formula & space group & case & method & remark & result \\
\hline
B2 LaAg & - & r2SCAN structure & HSE06 & the lattice has imaginary phonons at 295 K in one or more functionals & ρ₀λ figure of merit in the constant-mean-free-path approximation 12.6 ×10⁻¹⁶ Ω m² \\
michenerite (BiPdTe) & - & r2SCAN structure & HSE06 & without dispersion, so weakly bound layers or chains may lie too far apart & ρ₀λ figure of merit in the constant-mean-free-path approximation 22.0 ×10⁻¹⁶ Ω m² \\
γ-zirconium monohydride & - & r2SCAN structure & LAK & - & ρλ along the a axis at constant λ 23.4 ×10⁻¹⁶ Ω m²; c-axis ρ₀λ figure of merit in the constant-mean-free-path approximation 8.63 ×10⁻¹⁶ Ω m²; resistivity scaling figure of merit ρλ (constant-λ approximation, from orientation-averaged σ) 14.9 ×10⁻¹⁶ Ω m² \\
LaRu3Si2 & P6/mmm & r2SCAN structure & PBEsol & - & ρλ along the a axis at constant λ 42.8 ×10⁻¹⁶ Ω m²; c-axis ρ₀λ figure of merit in the constant-mean-free-path approximation 19.4 ×10⁻¹⁶ Ω m²; resistivity scaling figure of merit ρλ (constant-λ approximation, from orientation-averaged σ) 30.5 ×10⁻¹⁶ Ω m² \\
orthorhombic platinum silicide & Pnma & - & TASK & not checked against measurements; the lattice has imaginary phonons at 295 K in one or more functionals & ρλ along the a axis at constant λ 13.9 ×10⁻¹⁶ Ω m²; resistivity–mean free path product for transport along b, constant-λ approximation 17.4 ×10⁻¹⁶ Ω m²; c-axis ρ₀λ figure of merit in the constant-mean-free-path approximation 18.8 ×10⁻¹⁶ Ω m²; orientation-averaged ρ₀λ figure of merit in the constant-mean-free-path approximation 16.4 ×10⁻¹⁶ Ω m² \\
BaPdGe3 & I4mm & r2SCAN structure & r²SCAN+SOC & - & ρλ along the a axis at constant λ 14.4 ×10⁻¹⁶ Ω m²; c-axis ρ₀λ figure of merit in the constant-mean-free-path approximation 22.3 ×10⁻¹⁶ Ω m²; resistivity scaling figure of merit ρλ (constant-λ approximation, from orientation-averaged σ) 16.3 ×10⁻¹⁶ Ω m² \\
hexagonal NaZn₄Sb₃ & P6₃/mmc & r2SCAN structure & LAK & its Fermi surface is small, so slight doping could change this greatly; it has a gap, or nearly one, in some functional, so may be no metal & ρλ along the a axis at constant λ 363 ×10⁻¹⁶ Ω m²; c-axis ρ₀λ figure of merit in the constant-mean-free-path approximation 1660 ×10⁻¹⁶ Ω m²; resistivity scaling figure of merit ρλ (constant-λ approximation, from orientation-averaged σ) 491 ×10⁻¹⁶ Ω m² \\
tetragonal Hf₂Pd & I4/mmm & r2SCAN structure & HSE06 & - & ρλ along the a axis at constant λ 11.7 ×10⁻¹⁶ Ω m²; c-axis ρ₀λ figure of merit in the constant-mean-free-path approximation 12.7 ×10⁻¹⁶ Ω m²; resistivity scaling figure of merit ρλ (constant-λ approximation, from orientation-averaged σ) 12.0 ×10⁻¹⁶ Ω m² \\